Simulation summary

Boltzmann equation in r2SCAN, with Ge's mass set to 118.7 predicts that orthorhombic Ga2 Ge2 S5 (space group Pna2₁, No. 33) (temperature: 300, mass of: Ge, mass: 118.7) has a share of κ_lat due to interband phonon tunnelling at 300 K (r2SCAN, Boltzmann equation, mass substitution on one element) of 5.01 %, a r2SCAN BTE 4ph share of heat-carrying phonon scattering at T = 300 K with mass substitution on one element of 4.6 %, a mean free path Λ50 at which the normalized cumulative κ_lat reaches 0.5 (r²SCAN BTE, one element's mass modified, T = 300 K) of 86.8 nm, an a-axis lattice thermal conductivity κ_lat at 300 K with mass substitution on one element (r2SCAN, phonon BTE) of 3.12 W/mK, a r2SCAN lattice thermal conductivity κ_lat in the b direction at 300 K from the Boltzmann transport equation with one element's mass altered of 2.78 W/mK and a κL along c at 300 K (r2SCAN BTE, mass of one atomic species changed) of 2.16 W/mK.